1. TiRu6Al5 (space group Cmmm), (010) surface, 19.0 Å film: r2SCAN electronic density of states near the Fermi level (within about 0.2 eV) 0.761 states/eV per atom
2. La3Co intermetallic (space group Pnma), (100) surface plane, 10.4 Å film: SOGGA electronic density of states near the Fermi level (within about 0.2 eV) 1.287 states/eV per atom
3. IrGaAl4 (space group I41/amd), (010) surface, 8.4 Å film: r²SCAN+rVV10+SOC electronic density of states near the Fermi level (within about 0.2 eV) 0.372 states/eV per atom
4. barium indium phosphide BaInP (space group Pnma), (100) surface plane, 15.2 Å film: SG4 electronic density of states near the Fermi level (within about 0.2 eV) 0.418 states/eV per atom